compound & system & theory & remark & common logarithm of the high-pressure limiting rate coefficient in cm³ molecule⁻¹ s⁻¹ at 100 °C & common logarithm of the high-pressure limiting rate coefficient in cm³ molecule⁻¹ s⁻¹ at 200 °C & common logarithm of the high-pressure limiting rate coefficient in cm³ molecule⁻¹ s⁻¹ at 300 °C & common logarithm of the high-pressure limiting rate coefficient in cm³ molecule⁻¹ s⁻¹ at 400 °C \\
\hline
bimolecular oxidative-addition reaction between IrCl(CO)2(g) and H2O(g) producing IrH(OH)Cl(CO)2(g) & - & transition-state theory with Eckart tunneling on ωB97M-V//ωB97X-D3(BJ) & this method missed its lab check on rates; may be far slower at low pressure & -18.8 & -17.8 & -17.1 & -16.6 \\
gas-phase abstraction pathway from Ni(dmap)2 + H to Ni(CH3N(CH2)CH2CH(CH3)O)(dmap) + H2 & dmap: 1-dimethylamino-2-propoxide & transition-state theory with Eckart tunneling on PBE0-D3(BJ)//ωB97X-D3(BJ) & not checked against measurements; spin-contaminated & -12.8 & -12.3 & -12.0 & -11.7 \\